r²SCAN gives N incorporated on the O sublattice complexed with the O vacancy (NO–VO) in B4 zinc oxide (charge -1, atom: Zn with 1 N at 1.91 Å and 2 O at 2.02 Å, 1.8 Å from the defect) a ground-state Bader charge of Zn of 0.96 e and a Bader charge difference Δq of Zn (defective minus pristine crystal) of -0.31 e.